Computed values

With HISS+SOC, we obtain for CdPb₂STe₂ in P3̄m1, no. 164 a computed band gap Eg of 0.6 eV. With PBEsol, we obtain for Zn4Sn4AsP5Sb2 in P1 an excess enthalpy over a mechanical mixture of C2 Zn₂Sn₂As₃Sb and C2 Zn₂Sn₂P₃Sb of -0.496 meV atom⁻¹. With MACE-MPA-0 (machine-learned potential), we obtain for the (001) surface of CaIn₂Pd in Cmcm, no. 63 (7.7 Å thick film) an E_surf of 0.9 J m⁻². With optB88-vdW, we obtain for a Ge dopant on a Ga site (Ge_Ga) (site 1 of 3) in Ga₃InSeTe₃ in P3m1, no. 156 (on 1 of 12 sublattice sites) (remark: doubtful: it includes the strain energy of another functional's geometry) a substitutional energy of 1.2 eV.